First-principles data

BaSrZnO3 (space group Imm2) was studied in PBEsol (remark: doubtful), where its average electron effective mass equals 0.59 m₀.